Calculated properties

## zinc-blende GaN (F-43m)
HSE06@PBE results
computed band-gap energy: 3.03 eV
observed: band gap = 3.24 eV (zincblende, 300 K, direct)